First-principles data

| crystal | space group | system | functional | remark | result | measured |
|---|---|---|---|---|---|---|
| Rb4ZrSe4 | P-43m | - | DFT-PBEsol | - | me* 0.43 m₀ | - |
| MoSeTe | - | 2D form | DFT-r2SCAN | doubtful | electron affinity χ 4.2 eV | - |
| CdSnGe2O7 | C2 | +2% uniaxial strain along [100] | DFT-PBEsol | - | reciprocal of the direction-averaged inverse hole effective mass 2.588 m₀; strain energy 1.859 meV per atom; axial stress under uniaxial loading (tensile positive) 2.421 GPa | - |
| monoclinic ordered Ge0.625Si0.375 | Cm | biaxially strained by +3% in the (001) plane | DFT-r2SCAN | - | V/N 23 Å³/atom | - |
| orthorhombic ordered Mg0.4Zn0.6O | Imm2 | - | LAK | - | calculated VBM–CBM gap 2.1 eV | Mg0.4Zn0.6O (alloy, wurtzite, P63mc): optical gap = 4.35 eV (film, 298 K, direct-gap plot, excitonic edge, barrier layer, optical transmittance) |
| trigonal C4Si3Zr | P3m1 | - | GFN1-xTB (tight binding) | - | calculated VBM–CBM gap 0.7 eV | - |
| Fe3CoPd3 | Cm | - | PET-OMat-S (machine-learned potential) | without LO-TO splitting | ω_max(Γ) 242 1/cm | - |
| TiMo6Al | Pm-3 | -1.5% uniaxial strain along [111] | EAM (force field) | - | strain energy 2.701 meV per atom; axial stress under uniaxial loading (tensile positive) -3.474 GPa | - |